[MACE-MPA-0 (machine-learned potential)] Fe5Pt2PdNi2 (P4/mmm): volume = 13.1 Å³ per atom